Compound & Space group & Case & Method & E$_{surf}$ [J/m²] \\
\hline
(11$\bar{2}$0) Sc$_2$O$_3$ surface & No. 148 & t$_{film}$ = 10.7 Å & rigid-ion Morse (force field) & 1.6 \\